DFT results

Ag7Sn3 (P21/m) | r2SCAN+rVV10 | E_form: 0.03 eV atom⁻¹
CaPbSe₂ (R3̄m), neutral Pb vacancy (VPb), Pb-rich | r2SCAN+rVV10 | ΔEf: 2.34 eV
AgZnGaTe₃ (Cm) | derived from HSE06, and from the study of doping limits (r2SCAN, against HSE06's band edges) | Fermi energy range ΔEF between the two doping limits: 0.79 eV
Al₂S₃ (aluminium sulfide) (R3̄m) | r2SCAN+D4 | total magnetic moment per atom: 0.00 μB per atom